{"compound": "Ti5Nb3SnO", "space_group": "C2221", "system": "(221) surface", "method": "PBEsol", "surface energy [J/m2]": 2.1}
{"compound": "ZrNi2Zn3", "space_group": "Imm2", "system": "(211) surface, no spin", "method": "r2SCAN", "surface energy [J/m2]": 1.7}
{"compound": "TiNiSi", "space_group": "P6̄2m", "system": "(101̄0) slab", "method": "r2SCAN", "surface energy [J/m2]": 2.5}
{"compound": "L10 PdAu", "system": "(100) slab", "method": "r2SCAN", "surface energy [J/m2]": 1.4}
{"compound": "Ga4Sb3As", "space_group": "I-42m", "system": "(101) surface", "method": "r²SCAN+rVV10", "surface energy [J/m2]": 0.8}
{"compound": "YBi₂Cu₃O₃Se₃", "space_group": "Pmmn", "system": "(100) slab", "method": "r2SCAN", "surface energy [J/m2]": 0.6}
{"compound": "RbKMgSnS₄", "space_group": "I222", "system": "(010) slab", "method": "r2SCAN", "surface energy [J/m2]": 0.2}
{"compound": "SrHf₂O₅", "space_group": "Amm2", "system": "(100) slab", "method": "r2SCAN", "surface energy [J/m2]": 1.2}
{"compound": "Al2Ti2S7", "space_group": "P-3m1", "system": "(0001) surface", "method": "vdW-DF3-opt2", "surface energy [J/m2]": 0.2}
{"compound": "PbCdBr₄", "space_group": "P2/c", "system": "(101̄) slab", "method": "r²SCAN+rVV10", "surface energy [J/m2]": 0.2}
{"compound": "NaTiAl₂B₄", "space_group": "P6₃/mmc", "system": "(0001) slab", "method": "r2SCAN", "surface energy [J/m2]": 0.4}
{"compound": "SiC", "space_group": "Cmc2₁", "system": "(310) slab", "method": "r2SCAN", "surface energy [J/m2]": 2.3, "experiment": "SiC (phase not stated): mean surface energy 2.8 J/m² (ceramic)"}
{"compound": "Hf₅Pd₃", "space_group": "P4/mmm", "system": "(001) slab", "method": "r2SCAN", "surface energy [J/m2]": 1.8}
{"compound": "Cs₂WO₄", "space_group": "Pnma", "system": "(101) slab", "method": "r2SCAN", "surface energy [J/m2]": 0.2}
{"compound": "Sn₉Sb₆OSe₂", "space_group": "P1", "system": "(1̄22) slab", "method": "r2SCAN", "surface energy [J/m2]": 0.3}
{"compound": "Cu₃TaO₄", "space_group": "C2/c", "system": "(311̄) slab", "method": "r²SCAN+U+rVV10", "surface energy [J/m2]": 0.8}
{"compound": "Zr₂₁S₈", "space_group": "I4/m", "system": "(410) slab", "method": "r2SCAN", "remark": "perhaps lowered by a distortion", "surface energy [J/m2]": 1.7}
{"compound": "Mg₃V₂O₈", "space_group": "Cmce", "system": "(131) slab", "method": "r²SCAN+rVV10", "surface energy [J/m2]": 1.1}
{"compound": "Ba₂ThTaO₆", "space_group": "I4/m", "system": "(001) slab", "method": "r2SCAN", "surface energy [J/m2]": 0.6}
{"compound": "CaCd2Si2I6F8", "space_group": "P-3", "system": "(01-11) surface", "method": "r2SCAN", "surface energy [J/m2]": 0.1}
{"compound": "Cu₂Te₃", "space_group": "Pmma", "system": "(100) slab", "method": "r2SCAN", "surface energy [J/m2]": 0.2}
{"compound": "Os₂TiSn", "space_group": "Fm3̄m", "system": "(211) slab", "method": "r²SCAN+rVV10", "surface energy [J/m2]": 2.9}
{"compound": "Ta₃W₈N₁₆", "space_group": "P3̄m1", "system": "(0001) slab", "method": "r2SCAN", "surface energy [J/m2]": 0.1}
{"compound": "Bi₂CuO₄", "space_group": "P1̄", "system": "(001) slab", "method": "r²SCAN+U+rVV10", "surface energy [J/m2]": 0.4}
{"compound": "SiCl₂", "space_group": "Pnma", "system": "(001) slab", "method": "r²SCAN+rVV10", "surface energy [J/m2]": 0.1}
{"compound": "La₃₁IrO₄₈", "space_group": "R3̄", "system": "(0001) slab", "method": "r2SCAN", "surface energy [J/m2]": 0.8}
{"compound": "Zn₁₃Ga₂O₁₆", "space_group": "I4/mmm", "system": "(100) slab", "method": "r2SCAN", "surface energy [J/m2]": 0.8}
{"compound": "CaO₂", "space_group": "Pa3̄", "system": "(511) slab", "method": "r2SCAN", "remark": "may be polar", "surface energy [J/m2]": 0.9}
{"compound": "SrThB4C2", "space_group": "R-3m", "system": "(0001) surface", "method": "r2SCAN", "surface energy [J/m2]": 1.1}
{"compound": "Os₂GeSi", "space_group": "P2₁", "system": "(201̄) slab", "method": "r2SCAN", "surface energy [J/m2]": 2.2}
{"compound": "Li₂Te·2H₂O", "space_group": "Cmmm", "system": "(221) slab", "method": "r²SCAN+rVV10", "surface energy [J/m2]": 0.4}
{"compound": "Ag₃CuS₃", "space_group": "P2₁/m", "system": "(001) slab", "method": "r2SCAN", "surface energy [J/m2]": 0.2}